Crystal, Method, Remark, "Desorption rate constant at 200 °C, log10(k/s⁻¹)", "Desorption rate constant at 300 °C, log10(k/s⁻¹)", "Desorption rate constant at 400 °C, log10(k/s⁻¹)"
Mo(110) with adsorbed HBr, detailed balance with unit sticking on optB88-vdW//rev-vdW-DF2, the same calculation in rev-vdW-DF2 missed its lab check on binding energies, 9.8, 10.6, 11.2